DFT results

Task: estimate the HSE06 on r2SCAN geometries result for a Zn atom (bonded to 4 O; 2.35 Å from the defect) at interstitial H (charge -1; as a hydroxyl; nearest metals Zn at 2.4 Å, Zn at 2.4 Å, Zn at 2.4 Å, Zn at 2.6 Å and Zn at 2.7 Å) in amorphous In-Zn oxide (In:Zn = 1:5) (remark: such values missed their lab check; a learned potential made the glass; metals trap two of the electrons, and in HSE06 such forms are almost never as stable as charge +1; includes a lasting rearrangement of the glass; the sign means little, as η is near 1).
Answer: quadrupole coupling C_Q of ⁶⁷Zn 22.0 MHz

Task: estimate the r2SCAN result for a Zn atom (bonded to 3 O and 1 H; to 5 O without the defect; 1.91 Å from the defect) at an O vacancy holding one H (charge +1; as H on metal; the missing O was bonded to 2 Ga and 2 Zn; nearest metals Ga at 2.2 Å, Zn at 2.4 Å, Ga at 2.4 Å, Zn at 2.6 Å and Ga at 3.5 Å) in Ga-Zn-O in the amorphous phase (Ga:Zn at. ratio 2:1) (remark: such values missed their lab check; a learned potential made the glass).
Answer: quadrupole coupling C_Q of ⁶⁷Zn 28.4 MHz and field-gradient asymmetry η 0.59

Task: estimate the HSE06 on r2SCAN geometries result for a Zn atom (bonded to 4 O at 1.91 to 2.03 Å) in Ga-Zn-O in the amorphous phase (Ga:Zn at. ratio 1:2) (defect-free, quenched sample 7) (remark: such values missed their lab check; a learned potential made the glass; the sign means little, as η is near 1).
Answer: quadrupole coupling C_Q of ⁶⁷Zn 21.1 MHz

Q: What does LAK on r2SCAN geometries give for a Zn atom (bonded to 5 O; to 4 O without the defect; 3.60 Å from the defect) at interstitial H (charge -1; as a hydroxyl; nearest metals Ga at 2.5 Å, Ga at 2.5 Å, Ga at 2.8 Å, In at 2.8 Å and In at 3.0 Å) in amorphous indium gallium zinc oxide with an atomic ratio of In:Ga:Zn = 1:2:1 (remark: such values missed their lab check; a learned potential made the glass; it may ionize in a larger cell; metals trap two of the electrons, and in HSE06 such forms are almost never as stable as charge +1; includes a lasting rearrangement of the glass)?
A: The quadrupole coupling C_Q of ⁶⁷Zn is 19.1 MHz.

Q: What does HSE06 on r2SCAN geometries give for a Zn atom (bonded to 4 O; 2.61 Å from the defect) at interstitial H (charge +1; as a hydroxyl; nearest metals In at 2.5 Å, Ga at 2.6 Å, Zn at 2.6 Å, In at 2.6 Å and In at 2.7 Å) in amorphous indium gallium zinc oxide with an atomic ratio of In:Ga:Zn = 3:1:1 (remark: such values missed their lab check; a learned potential made the glass)?
A: The quadrupole coupling C_Q of ⁶⁷Zn is 25.9 MHz.

Task: estimate the LAK on r2SCAN geometries result for a Zn atom (bonded to 3 O; to 4 O without the defect; 3.60 Å from the defect) at an O vacancy (charge +2; the missing O was bonded to 5 Zn; nearest metals Zn at 2.3 Å, Zn at 2.3 Å, Zn at 2.4 Å, Zn at 2.6 Å and Zn at 2.7 Å) in Ga-Zn-O in the amorphous phase (Ga:Zn at. ratio 1:5) (remark: such values missed their lab check; a learned potential made the glass; includes a lasting rearrangement of the glass).
Answer: quadrupole coupling C_Q of ⁶⁷Zn 53.1 MHz

Q: What does r2SCAN give for a Zn atom (neighbours O at 1.88, 1.91, 2.02 and 2.41 Å; nearest metal Zn at 2.77 Å; 2.28 Å from the defect) at an O vacancy (charge +2; the missing O was bonded to 2 In and 2 Zn; nearest metals Zn at 2.3 Å, Zn at 2.3 Å, In at 2.7 Å, In at 3.0 Å and Zn at 3.0 Å) in amorphous In-Zn oxide (In:Zn = 1:2) (remark: such values missed their lab check; a learned potential made the glass)?
A: The quadrupole coupling C_Q of ⁶⁷Zn is 44.2 MHz and the field-gradient asymmetry η is 0.71.

Q: What does r2SCAN give for a Zn atom (bonded to 4 O at 1.95 to 2.04 Å) in In-Zn-O in the amorphous phase (In:Zn at. ratio 1:1) (defect-free, quenched sample 5) (remark: such values missed their lab check; a learned potential made the glass)?
A: The quadrupole coupling C_Q of ⁶⁷Zn is 17.6 MHz and the field-gradient asymmetry η is 0.34.

Task: estimate the r2SCAN result for a Zn atom (bonded to 4 O; 3.35 Å from the defect) at interstitial H (charge +1; as a hydroxyl; nearest metals In at 2.5 Å, In at 2.5 Å, In at 2.7 Å, Zn at 3.0 Å and In at 3.3 Å) in amorphous In-Ga-Zn oxide (In:Ga:Zn = 2:1:2) (remark: such values missed their lab check; a learned potential made the glass).
Answer: quadrupole coupling C_Q of ⁶⁷Zn 17.8 MHz and field-gradient asymmetry η 0.75

Q: What does LAK on r2SCAN geometries give for a Zn atom (with a share of the trapped electrons; neighbours O at 1.98, 2.17 and 2.20 Å; nearest metal In at 2.58 Å; 1.57 Å from the defect) at an O vacancy with one H 3.0 Å away (charge -1; as H on metal; the missing O was bonded to 1 In, 1 Ga and 1 Zn; the metals nearest to the vacant site are Zn at 1.6 Å, In at 2.0 Å, Ga at 2.5 Å, Zn at 3.1 Å and Zn at 3.5 Å) in a-InGaZnO<sub>4</sub> obtained at a quenching rate of 270 K ps⁻¹ (remark: such values missed their lab check; a learned potential made the glass; it may ionize in a larger cell; metals trap two of the electrons, and in HSE06 such forms are almost never as stable as charge +1; includes a lasting rearrangement of the glass)?
A: The quadrupole coupling C_Q of ⁶⁷Zn is -26.4 MHz and the field-gradient asymmetry η is 0.52.

Task: estimate the LAK on r2SCAN geometries result for a Zn atom (bonded to 4 O; to 5 O without the defect; 2.26 Å from the defect) at an O vacancy with one H 6.0 Å away (charge -1; as H on metal; the missing O was bonded to 1 In and 2 Ga; the metals nearest to the vacant site are In at 2.0 Å, Zn at 2.3 Å, Ga at 2.5 Å, Ga at 3.0 Å and In at 3.1 Å) in amorphous indium gallium zinc oxide with an atomic ratio of In:Ga:Zn = 2:3:1 (remark: such values missed their lab check; a learned potential made the glass; it may ionize in a larger cell; metals trap two of the electrons, and in HSE06 such forms are almost never as stable as charge +1).
Answer: quadrupole coupling C_Q of ⁶⁷Zn 17.4 MHz

Q: What does r2SCAN give for a Zn atom (bonded to 4 O; 3.20 Å from the defect) at interstitial H (charge -1; as H on metal; nearest metals In at 1.8 Å, In at 1.9 Å, In at 2.7 Å, In at 3.0 Å and Zn at 3.2 Å) in amorphous indium gallium zinc oxide with an atomic ratio of In:Ga:Zn = 3:2:1 (remark: such values missed their lab check; a learned potential made the glass; usually not the lowest form at this charge; the sign means little, as η is near 1)?
A: The quadrupole coupling C_Q of ⁶⁷Zn is -12.9 MHz and the field-gradient asymmetry η is 0.99.

Q: What does HSE06 on r2SCAN geometries give for a Zn atom (bonded to 3 O and 1 H; to 4 O without the defect; 1.74 Å from the defect) at an O vacancy holding one H (charge +1; as H on metal; the missing O was bonded to 1 In and 2 Zn; nearest metals Zn at 1.9 Å, Zn at 2.0 Å, In at 2.3 Å, Zn at 2.8 Å and Zn at 3.1 Å) in amorphous indium gallium zinc oxide with an atomic ratio of In:Ga:Zn = 5:1:6 (remark: such values missed their lab check; a learned potential made the glass; includes a lasting rearrangement of the glass)?
A: The quadrupole coupling C_Q of ⁶⁷Zn is -28.1 MHz.

Q: What does r2SCAN give for a Zn atom (bonded to 4 O at 1.92 to 2.05 Å) (the higher in coupling of 2 such) in amorphous indium gallium zinc oxide with an atomic ratio of In:Ga:Zn = 1:1:4 (defect-free, quenched sample 5) (remark: such values missed their lab check; a learned potential made the glass)?
A: The quadrupole coupling C_Q of ⁶⁷Zn is 13.7 MHz and the field-gradient asymmetry η is 0.38.

Q: What does LAK on r2SCAN geometries give for a Zn atom (bonded to 4 O; 3.61 Å from the defect) at interstitial H (charge -1; as H on metal; nearest metals Zn at 1.6 Å, Zn at 1.9 Å, In at 2.2 Å, Zn at 3.0 Å and Zn at 3.1 Å) in In-Zn-O in the amorphous phase (In:Zn at. ratio 1:3) (remark: such values missed their lab check; a learned potential made the glass; usually not the lowest form at this charge)?
A: The quadrupole coupling C_Q of ⁶⁷Zn is 11.1 MHz.

Q: What does LAK on r2SCAN geometries give for a Zn atom (bonded to 4 O; 3.15 Å from the defect) at interstitial H (charge +1; as a hydroxyl; nearest metals Zn at 2.4 Å, Zn at 2.4 Å, Zn at 2.5 Å, In at 2.8 Å and Ga at 2.8 Å) in amorphous In-Ga-Zn oxide (In:Ga:Zn = 1:3:6) (remark: such values missed their lab check; a learned potential made the glass; includes a lasting rearrangement of the glass)?
A: The quadrupole coupling C_Q of ⁶⁷Zn is 8.8 MHz.

Q: What does HSE06 on r2SCAN geometries give for a Zn atom (neighbours O at 1.89, 1.95 and 1.95 Å; H at 1.61 Å; nearest metal In at 2.88 Å; 1.61 Å from the defect) at an O vacancy holding one H (charge -1; as H on metal; the missing O was bonded to 1 In, 1 Ga and 2 Zn; nearest metals In at 1.6 Å, Ga at 1.6 Å, Zn at 2.5 Å, Ga at 2.9 Å and Zn at 2.9 Å) in amorphous indium gallium zinc oxide with an atomic ratio of In:Ga:Zn = 1:1:2 (remark: such values missed their lab check; a learned potential made the glass; metals trap two of the electrons, and in HSE06 such forms are almost never as stable as charge +1)?
A: The quadrupole coupling C_Q of ⁶⁷Zn is 16.1 MHz and the field-gradient asymmetry η is 0.60.

Q: What does HSE06 on r2SCAN geometries give for a Zn atom (bonded to 4 O; 3.03 Å from the defect) at an O vacancy (charge 0; the missing O was bonded to 2 In and 1 Zn; nearest metals In at 2.0 Å, Zn at 2.3 Å, In at 2.6 Å, Zn at 2.6 Å and In at 3.0 Å) in amorphous indium gallium zinc oxide with an atomic ratio of In:Ga:Zn = 2:1:3 (remark: such values missed their lab check; a learned potential made the glass; it may ionize in a larger cell)?
A: The quadrupole coupling C_Q of ⁶⁷Zn is 19.7 MHz.

Q: What does LAK on r2SCAN geometries give for a Zn atom (bonded to 4 O; 3.60 Å from the defect) at an O vacancy (charge 0; the missing O was bonded to 2 Ga and 2 Zn; nearest metals Zn at 1.5 Å, Ga at 1.5 Å, Zn at 2.3 Å, Ga at 2.3 Å and Ga at 3.5 Å) in amorphous indium gallium zinc oxide with an atomic ratio of In:Ga:Zn = 1:3:2 (remark: such values missed their lab check; a learned potential made the glass; the sign means little, as η is near 1)?
A: The quadrupole coupling C_Q of ⁶⁷Zn is 18.7 MHz.

Q: What does LAK on r2SCAN geometries give for a Zn atom (bonded to 4 O; 2.36 Å from the defect) (the higher in coupling of 2 such) at an O vacancy holding two H (charge +2; as one H on metal and a hydroxyl; the missing O was bonded to 3 In; nearest metals In at 2.0 Å, In at 2.1 Å, In at 2.3 Å, Zn at 3.4 Å and In at 3.6 Å) in In-Zn-O in the amorphous phase (In:Zn at. ratio 5:1) (remark: such values missed their lab check; a learned potential made the glass)?
A: The quadrupole coupling C_Q of ⁶⁷Zn is 17.5 MHz.

Q: What does HSE06 on r2SCAN geometries give for a Zn atom (bonded to 4 O; 3.41 Å from the defect) at an O vacancy (charge +2; the missing O was bonded to 4 In; nearest metals In at 2.1 Å, In at 2.2 Å, In at 2.5 Å, In at 2.6 Å and Zn at 3.4 Å) in amorphous indium gallium zinc oxide with an atomic ratio of In:Ga:Zn = 10:1:1 (remark: such values missed their lab check; a learned potential made the glass)?
A: The quadrupole coupling C_Q of ⁶⁷Zn is 22.8 MHz.

Q: What does HSE06 on r2SCAN geometries give for a Zn atom (bonded to 5 O at 2.01 to 2.13 Å) in Ga-Zn-O in the amorphous phase (Ga:Zn at. ratio 5:1) (defect-free, quenched sample 4) (remark: such values missed their lab check; a learned potential made the glass; the sign means little, as η is near 1)?
A: The quadrupole coupling C_Q of ⁶⁷Zn is -9.2 MHz.